We ran r2SCAN on ruthenium nickel germanide (RuNiGe2) in P2_1 and found that its formation energy per atom is -0.23 eV atom⁻¹.

We ran LDA on N2OTi2 in Cc (remark: doubtful: it includes the strain energy of another functional's geometry) and found that its formation energy per atom is -2.24 eV atom⁻¹.

We ran PBEsol on B20-type GeMn (remark: doubtful: it includes the strain energy of another functional's geometry) and found that its formation energy per atom is -0.14 eV atom⁻¹.

We ran PBEsol on Cd3S2Se in Imm2 and found that its formation energy per atom is -0.60 eV atom⁻¹.